| crystal | symmetry | case | functional | remark | result | experimental value |
|---|---|---|---|---|---|---|
| ordered In0.5Ga0.5S | #164 | two-dimensional crystal, 3-layer slab | rev-vdW-DF2 | doubtful | electron affinity χ 4.81 eV | - |
| ZnMg5O6(010) slab | #65 | t_film = 12.7 Å | HSE | - | theoretical Eg (direct) 4.919 eV | - |
| AlPSe4 | #5 | neutral Se on the P site (SeP), 36-atom supercell, referenced to the pure elements | rev-vdW-DF2 | - | defect formation energy 1.94 eV | - |
| beta-Si3N4(0001) slab | - | t_film = 5.8 Å | PBE0@PBE | - | electron affinity χ 2.99 eV | Si3N4 (amorphous): electron affinity = 2.1 eV |
| Sn2PbSSe2 | #156 | In-on-Pb substitution (InPb), 1 out of 4 | GGA-PBEsol | doubtful | substitutional energy 0.37 eV | - |
| PdFe(11-20) slab | #166 | t_film = 6.8 Å | GGA-PBE | - | work function φ 4.42 eV | - |
| ordered TiSi0.5Ge1.5(100) slab | #5 | t_film = 6.5 Å | r²SCAN | doubtful: it includes the strain energy of another functional's geometry | surface energy γ 1.55 J m-2 | - |
| SnZnO3 | #155 | In-on-Sn substitution (InSn), 1 out of 8 | GGA-PBEsol | doubtful: the moment doesn't fit the electron count, so bands are partly filled on this k-mesh | theoretical largest gap near EF 1.156 eV; theoretical electronic gap between occupied and empty levels 0.000 eV | SnZnO3 (phase not stated): band gap = 3.5 eV (1e+20 carriers per cm³) |